Computed values

SrCu$_2$Ga$_3$ (P6/mmm, hexagonal)
functional: r2SCAN
ρλ figure of merit for c-axis transport: 13.55 10⁻¹⁶ Ω m²

CaZnGe$_2$ (R$\bar{3}$m, rhombohedral)
functional: PBEsol
ρλ figure of merit for c-axis transport: 26.06 10⁻¹⁶ Ω m²

TiRhSi (P6$_3$/mmc, hexagonal)
functional: r2SCAN
ρλ figure of merit for c-axis transport: 4.105 10⁻¹⁶ Ω m²

LaSn$_2$Ge$_2$ (P$\bar{3}$m1, trigonal), at the lattice parameters of LaGa$_2$Ge$_2$
functional: r2SCAN
ρλ figure of merit for c-axis transport: 11.74 10⁻¹⁶ Ω m²

BaAu2Ge2 (I4/mmm)
functional: PBEsol
ρλ figure of merit for c-axis transport: 13.32 10⁻¹⁶ Ω m²

Ir$_5$In (P$\bar{6}$2m, hexagonal), at the lattice parameters of Pt$_5$In
functional: PBEsol
ρλ figure of merit for c-axis transport: 8.405 10⁻¹⁶ Ω m²

MgGa$_2$ (P$\bar{6}$2m, hexagonal)
functional: PBEsol
ρλ figure of merit for c-axis transport: 6.731 10⁻¹⁶ Ω m²

NbTi$_2$InB (P4/mmm, tetragonal)
functional: r2SCAN
ρλ figure of merit for c-axis transport: 12.21 10⁻¹⁶ Ω m²

Ti4Zr (I4/m)
functional: r2SCAN
ρλ figure of merit for c-axis transport: 19.09 10⁻¹⁶ Ω m²

Ca$_3$Cd$_2$ (P$\bar{3}$m1, trigonal), at the lattice parameters of Ca$_3$Ag$_2$
functional: r2SCAN
ρλ figure of merit for c-axis transport: 30.13 10⁻¹⁶ Ω m²

Nb2Si (P63/mmc)
functional: r2SCAN
ρλ figure of merit for c-axis transport: 12.14 10⁻¹⁶ Ω m²

Li$_2$B (R$\bar{3}$m, rhombohedral), at the lattice parameters of Mg$_2$B
functional: r2SCAN
ρλ figure of merit for c-axis transport: 32.06 10⁻¹⁶ Ω m²